Simulation summary

Formula; Space group; System; Method; Remark; Result; experiment
V3Cu2; I4/mmm; -; HSEsol; -; calculated band-gap energy 0.00 eV; -
B19 PtMo; -; +1% [001] uniaxial strain; AM05; -; calculated band-gap energy 0.00 eV; -
TaVSi; Imma; -; PBEsol; -; mean atomic volume 14.0 Å³ per atom; -
SnSe2; I-42d; on the lattice of GeSe2; r2SCAN; -; "lowest optical-branch frequency at the BZ center (negative for an imaginary mode) 56.93 cm⁻¹; average ε∞ 7.373; isotropically averaged refractive index n(λ → ∞) 2.715"; unstrained SnSe2 (P-3m1): electronic permittivity 10.7 (in the basal plane, infrared reflectivity), refractive index 3.26 (at 589 nm, middle principal value)
AgRhS2; R-3m; -; PBEsol; -; "c13 82.70 GPa; c33 264.2 GPa; c44 10.15 GPa; Hill-averaged Poisson ratio 0.387"; -
PdNiCa; #74; -; PBEsol; -; electrical resistivity at 300 K 20.8 uOhm cm; -
NiPtCu8; P4/m; -; PET-MAD-S 1.6 (machine-learned potential); -; mean atomic volume 11.8 Å³ per atom; -
ordered Hg0.25Zn0.75Se0.25Te0.75; #25; sheared by +3.38% between the [100] and [010] axes; HSE06; -; calculated band-gap energy 1.19 eV; -
CaO2; C2/c; +2% uniaxial strain along [010]; r2SCAN; -; "lowest optical-branch frequency at the BZ center (negative for an imaginary mode) 170.6 cm⁻¹; average ε∞ 3.195; isotropically averaged refractive index n(λ → ∞) 1.788"; unstrained CaO2 (tetragonal, I4/mmm): refractive index 1.895 (at 589 nm)
AcK2SbSe4; #10; lattice fixed to that of K2AcSbTe4; DSH; -; calculated band-gap energy 1.91 eV; -
MoPbF6; #148; -; r2SCAN; doubtful: it relaxed to a cell whose proportions differ from the given one's by over 8%; mean atomic volume 16.8 Å³ per atom; -
Ti5VCN5; P3m1; -; r2SCAN; -; density of states within about 0.4 eV of the Fermi energy 0.432 states/eV per atom; -
tungsten digermanide; #180; lattice fixed to that of CrGe2; r2SCAN; -; calculated band-gap energy 0.00 eV; -
Mo2WTa3; #123; -; MACE-MPA-0 (machine-learned potential); -; formation energy from the elements -0.16 eV atom⁻¹; -
Pt2Co3Rh; #10; -; PBEsol+DMFT; -; "largest screened d-shell local moment in the paramagnetic phase 1.097 μB; maximum instantaneous local moment of a d shell 1.760 μB; ratio of the quasiparticle effective mass to the band mass 2.343"; -
L12 titanium trialuminide; #221; -; PBEsol+DMFT; -; "largest screened d-shell local moment in the paramagnetic phase 0.189 μB; maximum instantaneous local moment of a d shell 1.657 μB; ratio of the quasiparticle effective mass to the band mass 1.131"; -
Cu4Ag2Pt; #139; -; r²SCAN+SOC; -; mean atomic volume 15.1 Å³ per atom; -
KCsPH; #156; -; HSE06; without LO-TO splitting; maximum zone-center phonon frequency (no LO-TO splitting) 2198 cm⁻¹; -
InCu5; #12; -1.5% equibiaxial strain in (001); PET-OMat-S (machine-learned potential); without LO-TO splitting; maximum zone-center phonon frequency (no LO-TO splitting) 228 cm⁻¹; -
SnNi4Zr; #216; -; MACE-MPA-0 (machine-learned potential); -; lowest optical-branch frequency at the BZ center (negative for an imaginary mode) 60.26 cm⁻¹; -
ordered PbSe1.5S0.5; #166; -; PET-OMat-S (machine-learned potential); -; mean atomic volume 29.2 Å³ per atom; -
VAgGe; #129; -; BLYP; -; formation energy from the elements 0.17 eV atom⁻¹; -
AgMn2InTe4; I-42m; +0.75% biaxial strain in the (001) plane; HSE06; -; calculated band-gap energy 2.04 eV; -
NiLa2O2; #139; -; PBEsol; "doubtful: the cell's symmetry or starting geometry may have kept it from a lower structure; without LO-TO splitting"; maximum zone-center phonon frequency (no LO-TO splitting) 303 cm⁻¹; -